{"compound": "amorphous HfO2 surface bearing 6.7 OH groups per nm²", "system": "tetrakis(dimethylamido)hafnium adsorbed on a full inhibitor layer of butyltrihydroxysilane (bound by Si(nBu)(OH)3 + OH* → SiC4H11O3* + H2O; 4.2 per nm²), less one molecule per cell,, 1.19 nm² cell", "method": "transition-state theory on r2SCAN+rVV10", "remark": "not checked against measurements; one patch of a glass that a learned potential made; the reference layer relaxed to a lower form; with estimated vibrations", "Arrhenius activation energy of molecular desorption at 250 °C [eV]": 0.87, "log10 A (s⁻¹), molecular desorption, 250 °C": 19.1, "log10 k_des (k_des in s⁻¹) for desorption of the intact molecule at 150 °C": 8.7, "log10 k_des (k_des in s⁻¹) for desorption of the intact molecule at 250 °C": 10.7, "log10 k_des (k_des in s⁻¹) for desorption of the intact molecule at 350 °C": 12.0}
{"compound": "pristine Ru(10-10)", "system": "MoO2Cl2 adsorbed on a full inhibitor layer of aniline (bound by aniline → C6H6N* + ½ H2; 3.3 per nm²), less one molecule per cell,, 0.92 nm² cell", "method": "transition-state theory on r2SCAN+rVV10", "remark": "not checked against measurements; r2SCAN+rVV10's magnetism here may be an artefact; with estimated vibrations", "Arrhenius activation energy of molecular desorption at 400 °C [eV]": 2.45, "log10 A (s⁻¹), molecular desorption, 400 °C": 17.4, "log10 k_des (k_des in s⁻¹) for desorption of the intact molecule at 250 °C": -6.2, "log10 k_des (k_des in s⁻¹) for desorption of the intact molecule at 400 °C": -0.9, "log10 k_des (k_des in s⁻¹) for desorption of the intact molecule at 550 °C": 2.4}
{"compound": "bare TiN(100) surface", "system": "TiI4 adsorbed on a full inhibitor layer of aniline (bound by aniline → C6H6N* + ½ H2; 4.5 per nm²), less one molecule per cell,, 1.78 nm² cell", "method": "transition-state theory on r2SCAN+rVV10", "remark": "not checked against measurements; with estimated vibrations", "Arrhenius activation energy of molecular desorption at 400 °C [eV]": 0.58, "log10 A (s⁻¹), molecular desorption, 400 °C": 17.4, "log10 k_des (k_des in s⁻¹) for desorption of the intact molecule at 250 °C": 11.8, "log10 k_des (k_des in s⁻¹) for desorption of the intact molecule at 400 °C": 13.0}
{"compound": "amorphous SiO2 surface bearing 4.1 OH groups per nm²", "system": "MoCl5 adsorbed on a full inhibitor layer of benzoic acid (bound by PhCOOH + OH* → C7H5O2* + H2O; 3.4 per nm²), 1.45 nm² cell", "method": "transition-state theory on rev-vdW-DF2//r2SCAN+rVV10", "remark": "not checked against measurements; one patch of a glass that a learned potential made; the slab has a lower form; with estimated vibrations", "Arrhenius activation energy of molecular desorption at 400 °C [eV]": 0.50, "log10 k_des (k_des in s⁻¹) for desorption of the intact molecule at 250 °C": 11.7, "log10 k_des (k_des in s⁻¹) for desorption of the intact molecule at 400 °C": 12.8}
{"compound": "pristine W(110)", "system": "Hf(NO3)4 adsorbed on a full inhibitor layer of butanethiol (bound by BuSH → C4H9S* + ½ H2; 6.1 per nm²), 1.48 nm² cell", "method": "transition-state theory on optB88-vdW//r2SCAN+rVV10", "remark": "not checked against measurements; the adsorbed precursor is ionized, so this holds only at about one per cell; with estimated vibrations", "Arrhenius activation energy of molecular desorption at 250 °C [eV]": 0.93, "log10 k_des (k_des in s⁻¹) for desorption of the intact molecule at 150 °C": 6.5, "log10 k_des (k_des in s⁻¹) for desorption of the intact molecule at 250 °C": 8.7, "log10 k_des (k_des in s⁻¹) for desorption of the intact molecule at 350 °C": 10.1}
{"compound": "a-Al2O3 with 7.2 F/nm²", "system": "tricarbonyl(trimethylenemethane)ruthenium adsorbed on a full inhibitor layer of (dimethylamino)trimethylsilane (bound by SiMe3(NMe2) → SiMe3(NMe2)*; 0.9 per nm²), 1.11 nm² cell", "method": "transition-state theory on rev-vdW-DF2//r2SCAN+rVV10", "remark": "not checked against measurements; one patch of a glass that a learned potential made; the slab has a lower form; with estimated vibrations", "Arrhenius activation energy of molecular desorption at 250 °C [eV]": 0.62, "log10 k_des (k_des in s⁻¹) for desorption of the intact molecule at 150 °C": 10.2, "log10 k_des (k_des in s⁻¹) for desorption of the intact molecule at 250 °C": 11.6, "log10 k_des (k_des in s⁻¹) for desorption of the intact molecule at 350 °C": 12.5}